DFT results

At the rev-vdW-DF2 level, flake-C10 adsorbed on Mo(110) (flake-C10: two fused rings of six bare carbon atoms) shows a nearest-neighbour C_ads–Mo_surf distance of 2.16 Å and a d_max(C-C) within the adsorbate of 1.49 Å.